First-principles data

According to PET-OMat-S (machine-learned potential), Ti3Nb3Ir2 [Pmm2] has a shear modulus (VRH average) of 70.48 GPa, a Young's modulus E in the Hill approximation of 188.4 GPa, a Poisson's ratio from the Hill-averaged bulk and shear moduli of 0.336, a vL (polycrystal) of 5.322 km/s, an isotropic aggregate VS of 2.643 km/s and a θD^el of 346.2 K.
At the SevenNet-l3i5 (machine-learned potential) level, MnNi5Al [P4/mmm] (remark: not the ground state) shows a shear modulus (VRH average) of 58.82 GPa, a Young's modulus E in the Hill approximation of 156.1 GPa, a largest normal-mode wavenumber at the simulation cell's Brillouin-zone center of 405.1 cm⁻¹, a Poisson's ratio from the Hill-averaged bulk and shear moduli of 0.327, a vL (polycrystal) of 5.540 km/s and an isotropic aggregate VS of 2.812 km/s.
At the PET-MAD-S 1.6 (machine-learned potential) level, Sr3MoSe6 [C2/m] shows a shear modulus (VRH average) of 20.85 GPa, a Young's modulus E in the Hill approximation of 51.98 GPa, a Poisson's ratio from the Hill-averaged bulk and shear moduli of 0.247, a vL (polycrystal) of 3.658 km/s, an isotropic aggregate VS of 2.121 km/s and a θD^el of 225.9 K.
At the MACE-MPA-0 (machine-learned potential) level, MgMn4S4Te [I-4m2] shows a shear modulus (VRH average) of 12.45 GPa, a Young's modulus E in the Hill approximation of 34.07 GPa, a single-crystal elastic constant C11 of 65.49 GPa, a single-crystal elastic constant C12 of 27.99 GPa, a single-crystal elastic constant C13 of 38.35 GPa and a single-crystal elastic constant C33 of 48.87 GPa.
According to PET-OMat-S (machine-learned potential), FeCoNi2 [I4/mmm] has a shear modulus (VRH average) of 89.37 GPa, a Young's modulus E in the Hill approximation of 232.0 GPa, a single-crystal elastic constant C11 of 248.0 GPa, a single-crystal elastic constant C12 of 180.4 GPa, a single-crystal elastic constant C13 of 144.9 GPa and a single-crystal elastic constant C33 of 287.3 GPa.
According to PET-OMAD-S+D3(BJ) (machine-learned potential), BeCu2GeTe4 [I-4] has a shear modulus (VRH average) of 27.30 GPa, a Young's modulus E in the Hill approximation of 71.56 GPa, a single-crystal elastic constant C11 of 86.52 GPa, a single-crystal elastic constant C12 of 52.06 GPa, a single-crystal elastic constant C13 of 51.45 GPa and a single-crystal elastic constant C33 of 84.10 GPa.
According to GGA-PBEsol, Hg2Zn4SeTe5 [P3m1] has a shear modulus (VRH average) of 19.36 GPa, a Young's modulus E in the Hill approximation of 51.21 GPa, a single-crystal elastic constant C11 of 75.69 GPa, a single-crystal elastic constant C12 of 33.84 GPa, a single-crystal elastic constant C13 of 31.36 GPa and a single-crystal elastic constant C33 of 90.16 GPa.
At the MACE-MPA-0 (machine-learned potential) level, Ag2HgSbTe4 [I-42m] shows a shear modulus (VRH average) of 5.52 GPa, a Young's modulus E in the Hill approximation of 15.71 GPa, a single-crystal elastic constant C11 of 38.43 GPa, a single-crystal elastic constant C12 of 32.43 GPa, a single-crystal elastic constant C13 of 31.47 GPa and a single-crystal elastic constant C33 of 40.36 GPa.
At the r²SCAN level, Zr2FeAl3 [P6_3/mmc] (remark: not the ground state; doubtful) shows a shear modulus (VRH average) of 86.73 GPa, a Young's modulus E in the Hill approximation of 210.2 GPa, a single-crystal elastic constant C11 of 235.7 GPa, a single-crystal elastic constant C12 of 66.74 GPa, a single-crystal elastic constant C13 of 60.95 GPa and a single-crystal elastic constant C33 of 246.1 GPa.
According to SevenNet-l3i5 (machine-learned potential), TiCoSi [F-43m] has a shear modulus (VRH average) of 44.31 GPa, a Young's modulus E in the Hill approximation of 123.4 GPa, a single-crystal elastic constant C11 of 254.5 GPa, a single-crystal elastic constant C12 of 158.8 GPa, a single-crystal elastic constant C44 of 42.11 GPa and a Poisson's ratio from the Hill-averaged bulk and shear moduli of 0.392.
At the PET-OMat-S (machine-learned potential) level, La3Pd2Ge2 [Immm] shows a shear modulus (VRH average) of 15.47 GPa, a Young's modulus E in the Hill approximation of 42.87 GPa, a Poisson's ratio from the Hill-averaged bulk and shear moduli of 0.386, a vL (polycrystal) of 3.410 km/s, an isotropic aggregate VS of 1.469 km/s and a θD^el of 167.6 K.
At the MACE-MPA-0 (machine-learned potential) level, Cd5OS4 [I-4m2] shows a shear modulus (VRH average) of 14.45 GPa, a Young's modulus E in the Hill approximation of 40.01 GPa, a single-crystal elastic constant C11 of 89.19 GPa, a single-crystal elastic constant C12 of 33.89 GPa, a single-crystal elastic constant C13 of 51.98 GPa and a single-crystal elastic constant C33 of 65.10 GPa.
According to r²SCAN, ScMnGe [P4/nmm] (remark: doubtful) has a shear modulus (VRH average) of 68.11 GPa, a Young's modulus E in the Hill approximation of 163.8 GPa, a single-crystal elastic constant C11 of 161.6 GPa, a single-crystal elastic constant C12 of 72.77 GPa, a single-crystal elastic constant C13 of 40.11 GPa and a single-crystal elastic constant C33 of 196.1 GPa.
At the MACE-MPA-0 (machine-learned potential) level, Sc2PtGa [P4/mmm] (on the lattice of Sc2CoGa) shows a shear modulus (VRH average) of 42.10 GPa, a Young's modulus E in the Hill approximation of 115.4 GPa, a single-crystal elastic constant C11 of 172.1 GPa, a single-crystal elastic constant C12 of 144.7 GPa, a single-crystal elastic constant C13 of 133.7 GPa and a single-crystal elastic constant C33 of 169.1 GPa.
According to GGA-PBEsol, Na9PTe3 [Pm-3m] has a shear modulus (VRH average) of 13.51 GPa, a Young's modulus E in the Hill approximation of 33.63 GPa, a single-crystal elastic constant C11 of 34.71 GPa, a single-crystal elastic constant C12 of 15.56 GPa and a single-crystal elastic constant C44 of 17.02 GPa.
At the Stillinger-Weber (force field) level, Hg3Zn4Te7 [Cm] shows a shear modulus (VRH average) of 17.32 GPa, a Young's modulus E in the Hill approximation of 46.36 GPa, a Poisson's ratio from the Hill-averaged bulk and shear moduli of 0.338, a vL (polycrystal) of 3.223 km/s, an isotropic aggregate VS of 1.594 km/s and a θD^el of 170.4 K.